LDA predicts that an isolated sheet of ScSnSbSe4 (remark: doubtful) has an ionization energy of 4.88 eV.
HSEsol predicts that an isolated sheet of CuI (cuprous iodide) (uniaxially strained in-plane by -1.5%, normal to a shortest lattice vector) has an ionization energy of 5.74 eV.
PBEsol gives an isolated sheet of PdPtSe2S2 an ionization energy of 5.33 eV.
HSE06@PBE predicts that a sheet of In3Se2S (+1.5% biaxial strain in its plane) (remark: doubtful) has an ionization energy of 6.48 eV.
MS2 gives an isolated sheet of HfS2 (hafnium(IV) sulfide) (isotropic in-plane strain of +0.75%) an ionization energy of 6.72 eV.
HSE06@PBE gives an isolated sheet of Sb2SeTe2 (isotropic in-plane strain of +2.25%) (remark: doubtful) an ionization energy of 5.78 eV.
PBE predicts that an isolated sheet of WMoTe4 (isotropic in-plane strain of -1.6%) has an ionization energy of 4.73 eV.
HSE06 gives an isolated sheet of CoBr2 (cobalt dibromide) an ionization energy of 7.39 eV.
PBEsol predicts that an isolated sheet of MgBr2 (magnesium dibromide) has an ionization energy of 7.21 eV.
HSEsol gives an isolated sheet of GeSe (germanium(II) selenide) (+4.8% uniaxial strain along the shortest lattice vector, other dimensions fixed) an ionization energy of 5.00 eV.
WC predicts that an isolated sheet of HfO2 (hafnium dioxide) (isotropic in-plane strain of -1.2%) has an ionization energy of 8.26 eV.
PBEsol predicts that a sheet of WTe2 (+0.8% uniaxial strain in its plane, at right angles to a shortest lattice vector) has an ionization energy of 4.77 eV.
HSE06 predicts that an isolated sheet of SnPt2S6 has an ionization energy of 6.80 eV.
HSE06 gives a sheet of ScBCO (on the lattice of GaBCO) (remark: doubtful) an ionization energy of 5.11 eV.
PBE0@PBE predicts that an isolated sheet of Ga3TeSeS (isotropic in-plane strain of +3%) has an ionization energy of 6.35 eV.
HSE06@PBE predicts that an isolated sheet of BiSbS3 (uniaxially strained in-plane by -0.75%, normal to a shortest lattice vector) (remark: doubtful) has an ionization energy of 6.33 eV.
HSE03 gives an isolated sheet of AsSbSeTe2 an ionization energy of 5.18 eV.
PBE predicts that an isolated sheet of GaSe (gallium monoselenide) (isotropic in-plane strain of +2.4%) has an ionization energy of 5.74 eV.
HSE06 gives a sheet of SnGeSe2 (+1% biaxial strain in its plane) (remark: doubtful) an ionization energy of 4.90 eV.
PBE gives an isolated sheet of PbSe (lead monoselenide) an ionization energy of 4.49 eV.
SCAN predicts that a sheet of Sb4S3SeTe2 (+2% uniaxial strain along a shortest lattice vector) (remark: doubtful) has an ionization energy of 5.38 eV.
LDA gives an isolated sheet of PbSn3O4 (+2.4% uniaxial strain along the shortest lattice vector, other dimensions fixed) (remark: doubtful) an ionization energy of 4.85 eV.
PBEsol predicts that an isolated sheet of InSbSe2Te (remark: doubtful) has an ionization energy of 5.34 eV.
PBEsol gives an isolated sheet of SnPtS4 an ionization energy of 6.07 eV.